DFT results

crystal & method & result \\
\hline
O* on the Ti(0001)-supported Al monolayer & PET-MAD (a learned potential) & O chemisorption energy at 1/4 ML -5.41 eV; differential O chemisorption energy (1/4 → 1/2 ML) -5.64 eV; differential O chemisorption energy (1/2 → 1 ML) -6.33 eV; ν(O–surface) at 1/4 ML coverage 323 cm⁻¹ \\
atomic oxygen on the Ru(0001) surface & r²SCAN (VASP, four layers) & O chemisorption energy at 1/4 ML -3.03 eV; differential O chemisorption energy (1/4 → 1/2 ML) -2.40 eV; differential O chemisorption energy (1/2 → 1 ML) -1.81 eV; change in surface work function upon adsorption of 1/4 ML 0.20 eV \\
O/Pt(111) (ε = +1%) & PET-MAD (a learned potential) & O chemisorption energy at 1/4 ML -2.18 eV; differential O chemisorption energy (1/4 → 1/2 ML) -1.55 eV; differential O chemisorption energy (1/2 → 1 ML) -0.459 eV; ν(O–surface) at 1/4 ML coverage 444 cm⁻¹ \\
O* on the Au(111)-supported Pd monolayer & PET-MAD (a learned potential) & O chemisorption energy at 1/4 ML -2.48 eV; differential O chemisorption energy (1/4 → 1/2 ML) -1.86 eV; differential O chemisorption energy (1/2 → 1 ML) -0.748 eV; ν(O–surface) at 1/4 ML coverage 407 cm⁻¹ \\
O/Be(0001) (ε = +7%) & PET-MAD (a learned potential) & O chemisorption energy at 1/4 ML -5.16 eV; differential O chemisorption energy (1/4 → 1/2 ML) -5.56 eV; differential O chemisorption energy (1/2 → 1 ML) -6.03 eV; ν(O–surface) at 1/4 ML coverage 286 cm⁻¹ \\
O/Ir(111) (ε = +3%) & RPA (GPAW) & O chemisorption energy at 1/4 ML -1.78 eV \\
oxygen chemisorbed on a one-atom-thick cobalt overlayer on copper on the (111) face of nickel at +7 percent strain & PET-MAD (a learned potential) & O chemisorption energy at 1/4 ML -4.96 eV; differential O chemisorption energy (1/4 → 1/2 ML) -4.21 eV; differential O chemisorption energy (1/2 → 1 ML) -3.31 eV; ν(O–surface) at 1/4 ML coverage 478 cm⁻¹ \\
O adsorbed on a Tc/Re/Tc(0001) sandwich structure strained by +1% & the mean of r²SCAN and BEEF-vdW & O chemisorption energy at 1/4 ML -3.65 eV; differential O chemisorption energy (1/4 → 1/2 ML) -3.42 eV; differential O chemisorption energy (1/2 → 1 ML) -2.86 eV; change in surface work function upon adsorption of 1/4 ML 0.32 eV; ν(O–surface) at 1/4 ML coverage 502 cm⁻¹; ΔE_swap of the top two layers with O adsorbed 0.21 eV/atom \\
oxygen chemisorbed on a one-atom-thick vanadium overlayer on nickel on the (110) face of iron at -0.8 percent strain & BEEF-vdW (VASP) & O chemisorption energy at 1/4 ML -4.75 eV; differential O chemisorption energy (1/4 → 1/2 ML) -3.81 eV; differential O chemisorption energy (1/2 → 1 ML) -2.87 eV \\
oxygen chemisorbed on a one-atom-thick technetium overlayer on iridium on the (110) face of molybdenum at -3 percent strain & PET-MAD (a learned potential) & O chemisorption energy at 1/4 ML -4.68 eV; differential O chemisorption energy (1/4 → 1/2 ML) -4.24 eV; differential O chemisorption energy (1/2 → 1 ML) -3.45 eV; ν(O–surface) at 1/4 ML coverage 508 cm⁻¹ \\
atomic oxygen on the Nb(110) surface & BEEF-vdW (VASP) & O chemisorption energy at 1/4 ML -4.72 eV; change in surface work function upon adsorption of 1/4 ML -0.0043 eV; ν(O–surface) at 1/4 ML coverage 463 cm⁻¹ \\
oxygen adsorbed on a single atomic layer of cobalt over nickel on copper (111) & PET-MAD (a learned potential) & O chemisorption energy at 1/4 ML -4.42 eV; differential O chemisorption energy (1/4 → 1/2 ML) -3.80 eV; differential O chemisorption energy (1/2 → 1 ML) -2.90 eV; ν(O–surface) at 1/4 ML coverage 505 cm⁻¹ \\
oxygen chemisorbed on a one-atom-thick rhenium overlayer on nickel on the (111) face of palladium at -4.9 percent strain & r²SCAN (our DFT code) & O chemisorption energy at 1/4 ML -3.16 eV; differential O chemisorption energy (1/4 → 1/2 ML) -3.10 eV; differential O chemisorption energy (1/2 → 1 ML) -2.89 eV; ν(O–surface) at 1/4 ML coverage 564 cm⁻¹ \\
atomic oxygen on the W(110) surface & the mean of r²SCAN and BEEF-vdW & O chemisorption energy at 1/4 ML -4.15 eV; differential O chemisorption energy (1/4 → 1/2 ML) -4.08 eV; differential O chemisorption energy (1/2 → 1 ML) -3.57 eV; change in surface work function upon adsorption of 1/4 ML -0.029 eV; ν(O–surface) at 1/4 ML coverage 506 cm⁻¹; ΔE_swap of the top two layers with O adsorbed 0.00 eV/atom \\
oxygen on a monolayer of Rh on Pd on Ir(111) at +6% strain & HSE06 (our DFT code) & O chemisorption energy at 1/4 ML -2.74 eV; differential O chemisorption energy (1/4 → 1/2 ML) -1.93 eV; change in surface work function upon adsorption of 1/4 ML 0.33 eV \\
oxygen adsorbed on a single atomic layer of vanadium on rhenium (0001) & the mean of r²SCAN and BEEF-vdW & O chemisorption energy at 1/4 ML -6.40 eV; ΔE_swap of the top two layers with O adsorbed 0.76 eV/atom \\
oxygen adsorbed on an Os bilayer on Ti(0001) & BEEF-vdW (Quantum ESPRESSO) & O chemisorption energy at 1/4 ML -3.11 eV; differential O chemisorption energy (1/4 → 1/2 ML) -2.27 eV; differential O chemisorption energy (1/2 → 1 ML) -1.77 eV; change in surface work function upon adsorption of 1/4 ML 0.15 eV \\
O/Ag(111) (ε = +6.5%) & the mean of r²SCAN and BEEF-vdW & O chemisorption energy at 1/4 ML -0.73 eV; change in surface work function upon adsorption of 1/4 ML 1 eV; ΔE_swap of the top two layers with O adsorbed 0.00 eV/atom \\
oxygen on Al(111) at +8% strain & r²SCAN (VASP, four layers) & O chemisorption energy at 1/4 ML -4.65 eV; differential O chemisorption energy (1/4 → 1/2 ML) -5.16 eV; differential O chemisorption energy (1/2 → 1 ML) -5.58 eV; change in surface work function upon adsorption of 1/4 ML -0.16 eV \\
atomic oxygen on the Zr(0001) surface & the mean of r²SCAN and BEEF-vdW & O chemisorption energy at 1/4 ML -6.03 eV; differential O chemisorption energy (1/4 → 1/2 ML) -5.86 eV; differential O chemisorption energy (1/2 → 1 ML) -5.22 eV; change in surface work function upon adsorption of 1/4 ML -0.17 eV; ν(O–surface) at 1/4 ML coverage 422 cm⁻¹; ΔE_swap of the top two layers with O adsorbed 0.00 eV/atom \\
O* on +5.5%-strained Pb/Pb/Y(0001) & BEEF-vdW (Quantum ESPRESSO, free layers: 2, layers: 4, spin orbit: False) & O chemisorption energy at 1/4 ML -1.83 eV; change in surface work function upon adsorption of 1/4 ML 0.098 eV; ν(O–surface) at 1/4 ML coverage 199 cm⁻¹ \\
O/Co(0001) (ε = +4%) & the mean of r²SCAN and BEEF-vdW & O chemisorption energy at 1/4 ML -2.77 eV; differential O chemisorption energy (1/4 → 1/2 ML) -2.00 eV; change in surface work function upon adsorption of 1/4 ML 0.60 eV; ν(O–surface) at 1/4 ML coverage 463 cm⁻¹; ΔE_swap of the top two layers with O adsorbed 0.00 eV/atom \\
oxygen on Fe(110) at -3.5% strain & the mean of r²SCAN and BEEF-vdW & O chemisorption energy at 1/4 ML -3.32 eV; differential O chemisorption energy (1/4 → 1/2 ML) -1.91 eV; differential O chemisorption energy (1/2 → 1 ML) -1.07 eV; ν(O–surface) at 1/4 ML coverage 477 cm⁻¹; ΔE_swap of the top two layers with O adsorbed 0.00 eV/atom \\
O/V(110) (ε = +4.3%) & PET-MAD (a learned potential) & O chemisorption energy at 1/4 ML -6.39 eV; differential O chemisorption energy (1/4 → 1/2 ML) -5.94 eV; differential O chemisorption energy (1/2 → 1 ML) -5.04 eV; ν(O–surface) at 1/4 ML coverage 510 cm⁻¹ \\